formula	space group	method	remark	formation energy [eV per atom]
cubic Au6Ba2In	Fm-3m	MS2	doubtful: it includes the strain energy of another functional's geometry	-0.47
tetragonal rubidium lead trichloride	I4/mcm	HSE06	-	-1.59
rhombohedral Ga3In4N6Sb	R3m	r2SCAN	-	-0.07
cubic AsBiIn2Zr12	Fm-3	PET-MAD-S 1.6 (machine-learned potential)	-	-0.36
monoclinic AgCu4NiSn2	Pm	PET-OMat-S (machine-learned potential)	-	0.01
BaRhF6	R-3m	AM05	doubtful: it includes the strain energy of another functional's geometry	-2.52
orthorhombic Au2Fe4Pd	Cmmm	MS-B86bl	doubtful: it includes the strain energy of another functional's geometry	0.03
hexagonal GeN2Sc3	P63/mmc	SCAN+rVV10	doubtful: it includes the strain energy of another functional's geometry	-1.79
trigonal As3S2Te	P-3m1	r2SCAN+D3(BJ)	-	-0.05
tetragonal Hf2MnRh	P4/mmm	HSE06	doubtful: it includes the strain energy of another functional's geometry	-0.40
tetragonal Pt8Ti	I4/mmm	r2SCAN	-	-0.49
tetragonal CaCoSb2	P4/nmm	HSE06	doubtful: it includes the strain energy of another functional's geometry	-0.50
cubic Al4TaZr	F-43m	SCAN	-	-0.37
tetragonal AlCr4	I4/m	HSE06	-	0.75
tetragonal CuFePtZn	I-4m2	vdW-DF2	-	-0.12
rhombohedral C3NV2Zr2	R-3m	r2SCAN+SOC	-	-0.98
tetragonal Al3CoCu2	P4/mmm	HSE06	doubtful: it includes the strain energy of another functional's geometry	-0.36
orthorhombic CrHf2N5TiW	Imm2	BEEF-vdW	doubtful: it includes the strain energy of another functional's geometry	-1.02
orthorhombic CdPb2S2Se	Imm2	PBEsol	-	-0.53
monoclinic Cu2MnS3SeSi	Cm	PBEsol	-	-0.45
monoclinic Mg2MnS6Y2	C2/m	rSCAN	doubtful: it includes the strain energy of another functional's geometry	-1.87
orthorhombic Ba3C	Cmme	HSE06	-	0.62
BaAg2	P6/mmm	PET-OMat-S (machine-learned potential)	-	-0.30
Sc4La4Sb3As	Amm2	PBEsol	-	-0.78
monoclinic Au2HgS3SiTe	Cm	r2SCAN	doubtful: it includes the strain energy of another functional's geometry	-0.20
orthorhombic Ag10Au2BiIn3	Pmmm	r2SCAN	-	-0.02
orthorhombic ordered Mg0.5Hg0.5Te	Pmn21	PBEsol	-	-0.48
tetragonal Ag2CdSe4Si	I-42m	PET-MAD-S 1.6 (machine-learned potential)	-	-0.44
In5AlP5Sb	P3m1	TM	doubtful: it includes the strain energy of another functional's geometry	-0.14
CdMnSSe	Pmm2	SevenNet-l3i5 (machine-learned potential)	-	-0.55
CuZnO2	P3m1	r2SCAN+D3(BJ)	doubtful: it includes the strain energy of another functional's geometry	-1.01
monoclinic CCo2P2Sr2	C2/m	MS-B86bl	doubtful: it includes the strain energy of another functional's geometry	-0.51